Simulation summary

* orthorhombic ZnSiN2 (Pna21), (1 0 0) slab, t_film = 10.5 Å: HSE06@PBE calculated smallest direct gap 3.482 eV
* ZnSe, slab cut parallel to the (10-10) plane, approx. thickness 10 Å, O instead of the outermost Se: PBE0@PBE calculated smallest direct gap 2.635 eV
* CaPbTe2 (R-3m), (11-20) slab, t_film = 6.8 Å: PBEsol calculated smallest direct gap 0.427 eV
* Cd3S2Se (Imm2), (0 1 0) slab, t_film = 12.6 Å: PBEsol calculated smallest direct gap 1.211 eV